When bis(ethylbenzene)molybdenum adsorbed on a full inhibitor layer of aniline (bound by aniline → C6H6N* + ½ H2; 4.5 per nm²), less one molecule per cell, on pristine (100) surface of TiN (1.78 nm² periodic slab model) is calculated with rev-vdW-DF2//r2SCAN+rVV10 (remark: not checked against measurements; a structure isn't fully relaxed), the adsorption energy of the intact molecule, negative when bound is -0.75 eV.

We ran rev-vdW-DF2//r2SCAN+rVV10 on tetraisopropoxohafnium adsorbed on a full inhibitor layer of acetic acid (bound by AcOH + OH* → C2H3O2* + H2O; 3.4 per nm²) on amorphous SiO$_{2}$ with 4.1 OH/nm² (1.45 nm² periodic slab model) (remark: not checked against measurements; one patch of a glass that a learned potential made; the slab has a lower form) and found that its adsorption energy of the intact molecule, negative when bound is -1.34 eV.

We ran rev-vdW-DF2//r2SCAN+rVV10 on TiCl4 adsorbed on a full inhibitor layer of bis(dimethylamino)dimethylsilane (bound by SiMe2(NMe2)2 + H* → SiC4H12N* + C2H7N; 2.0 per nm²) on amorphous TiO$_{2}$ with 4.1 OH/nm² (1.46 nm² periodic slab model) (remark: not checked against measurements; one patch of a glass that a learned potential made) and found that its adsorption energy of the intact molecule, negative when bound is -0.49 eV.

When methoxo(methyl)bis(methylcyclopentadienyl)hafnium adsorbed on a full inhibitor layer of pyridine (bound by pyridine → C5H4N* + ½ H2; 4.7 per nm²), less one molecule per cell, on clean W(110) surface (1.48 nm² periodic slab model) is calculated with rev-vdW-DF2//r2SCAN+rVV10 (remark: not checked against measurements; the reference layer relaxed to a lower form), the adsorption energy of the intact molecule, negative when bound is -0.87 eV.